HSE12+SOC predicts that the (010) surface of CaWO4 in P2/c (17.3 Å film) has a calculated minimum direct band gap of 5.725 eV.
PBEsol predicts that a (10-10) slab of CdZn2S3 in No. 157 (d_slab = 17.5 Å) has a calculated minimum direct band gap of 1.904 eV.
HISS gives a (11-20) slab of NaScS2 in No. 166 (d_slab = 3.7 Å) a calculated minimum direct band gap of 4.446 eV.
HSE06 predicts that the (110) surface of K2NiF6 in Fm-3m (8.6 Å film) has a calculated minimum direct band gap of 4.459 eV.
rVV10 predicts that a 2D sheet of ScSb5Se6Te3 in No. 8 (1L) has a calculated minimum direct band gap of 1.031 eV.
r²SCAN+D3(BJ) predicts that a 2D sheet of Mg2SeI2 in No. 164 (3-layer stack) has a calculated minimum direct band gap of 3.688 eV.
HSE06 predicts that a (100) slab of BaSrMgAs2 in No. 36 (d_slab = 9.0 Å) has a calculated minimum direct band gap of 1.111 eV.
PBEsol gives a (11-20) slab of Ga3NPSb in No. 156 (d_slab = 3.7 Å) a calculated minimum direct band gap of 1.808 eV.
HISS+SOC predicts that SrAg2GeS4 in I222 has a calculated minimum direct band gap of 2.163 eV.
HSE06 gives a (110) slab of SrPbSe2 in No. 123 (d_slab = 9.2 Å) a calculated minimum direct band gap of 1.455 eV.
HISS gives the (100) surface of In4AlPAs4 in I-4m2 (4.2 Å film) a calculated minimum direct band gap of 2.589 eV.
HSE06 predicts that a (10-10) slab of CsInBr3 in No. 148 (d_slab = 9.4 Å) has a calculated minimum direct band gap of 1.976 eV.